Q: What does ωB97M-V without VV10//ωB97X-D3(BJ) give for gaseous In(SiH3)3 (name: tris(silyl)indium)?
A: The μ_tot is 0.04 D.

Q: What does PBE0-D3(BJ) give for gaseous Si(OH)(OtBu)3?
A: The molecular dipole is 0.44 D, the HOMO level is -7.74 eV, the calculated HOMO/LUMO gap, ΔEH-L is 7.48 eV, the ZPE is 1038.4 kJ mol⁻¹, the standard entropy S° at 298 K is 638 J/(mol K) and the calculated harmonic wavenumber of the strongest IR absorption band is 1099 cm^-1.

Task: estimate the ωB97M-V without VV10//ωB97X-D3(BJ) result for gaseous BHFCl (name: chlorofluoroborane).
Answer: μ_tot 0.73 D

Q: What does ωB97M-V without VV10//ωB97X-D3(BJ) give for gaseous LuH (name: lutetium monohydride)?
A: The μ_tot is 1.83 D.